First-principles data

crystal, symmetry, case, functional, remark, result
ZnSc8Hf6N15, R-3m, -, "r2SCAN, for the best-conducting or the mean polarisation", -, energy of the lowest plasmon for the best-conducting or the mean polarisation 2.06 eV
K4BC7SCl, P3m1, -, GW (G0W0 from r2SCAN), -, calculated band gap 0.48 eV
K3MoO4, P21/c, -, r2SCAN+U, the magnetic order is undecided, net magnetic moment 0.12 μB/atom
HgNiMn2O6, Cmcm, -, r2SCAN+DMFT at 600 K with no U on the anions, -, photon energy at which an insulator's absorption reaches 5 per μm by DMFT 1.8 eV; solar absorptance of a 200 nm film by DMFT 46 %; absorption coefficient at 633 nm by DMFT 8.3 per μm; reflectance at 633 nm by DMFT 23 %; gap of the paramagnet in DMFT's optics 1.4 eV
LiNi2O4 spinel, -, -, DFT-r2SCAN, -, volume 9.2 Å³/atom
Al6Ge5, R-3c, -, DFT-r2SCAN, -, density 3.95 g/cm³; energy above competing phases 47 meV/atom; cohesive energy 3.68 eV/atom
Be2SiON2, I-4m2, "temperature: 300, grain: 20", DFT-r2SCAN, -, lattice thermal conductivity in its best direction at 300 K by the Boltzmann equation in r2SCAN 262.26 W/(m K); mean lattice thermal conductivity with one isotope of each element at 300 K by the Boltzmann equation in r2SCAN 222.13 W/(m K); share of the heat-carrying phonons' scattering that is by four-phonon collisions at 300 K by the Boltzmann equation in r2SCAN 3.4 %; free path beyond which half of the heat is carried at 300 K by the Boltzmann equation in r2SCAN 99.1 nm; lattice thermal conductivity along a at 300 K by the Boltzmann equation in r2SCAN 262.26 W/(m K); lattice thermal conductivity along b at 300 K by the Boltzmann equation in r2SCAN 262.26 W/(m K)
Cu4CoTa3O12, R3, -, r2SCAN+U, -, volume 10.8 Å³/atom
Dy5S4F7, I4/mmm, -, r2SCAN+rVV10, 4f levels left out, calculated band gap 1.73 eV
CaSc3O5, Cmcm, -, "r2SCAN, for the best-conducting or the mean polarisation", -, photon energy at which transitions between bands give an ε2 of 1 for the best-conducting or the mean polarisation 0.30 eV; energy of the lowest plasmon for the best-conducting or the mean polarisation 2.03 eV
IrSn, P-62m, -, DFT-r2SCAN, -, bulk modulus 173 GPa
AuGaTe2, Ibam, temperature: 300, "Boltzmann equation in PET-MAD, on a structure that the potential relaxed and DFT didn't", -, "mean lattice thermal conductivity at 300 K by the Boltzmann equation in a learned potential 1.34 W/(m K); lattice thermal conductivity in its best direction at 300 K by the Boltzmann equation in a learned potential 1.92 W/(m K); lattice thermal conductivity in its worst direction at 300 K by the Boltzmann equation in a learned potential 0.32 W/(m K); ratio of the best direction's lattice thermal conductivity to the worst's at 300 K by the Boltzmann equation in a learned potential 5.92; mean lattice thermal conductivity with one isotope of each element at 300 K by the Boltzmann equation in a learned potential 1.35 W/(m K); mean width of the phonons, as a share of their frequency, at 300 K by the Boltzmann equation in a learned potential 5.63 %"
TaFeAs, F-43m, -, DFT-r2SCAN, -, volume 15.1 Å³/atom
V2Co3Sn2, P-4m2, -, DFT-r2SCAN, -, volume 14.5 Å³/atom
Y2NS, R-3m, -, DFT-r2SCAN, -, contrast of the reflectance between polarisations at 555 nm 7 points
alpha-HgI2, P42/nmc, (001) facet, r2SCAN+rVV10, -, surface energy 0.11 J/m2